Computed values

At the PBE+U level, EuFe₄Pt₄Al₄ [I4/mmm] shows a lattice constant a of 9.143 Å and a lattice constant c of 4.915 Å.
According to PBE+D3(BJ), Sc2HgS2Te2 [R3m] has a lattice constant a of 4.113 Å, a lattice constant c of 40.49 Å, a density of 5.121 g cm⁻³ and a mean NN distance of 2.623 Å.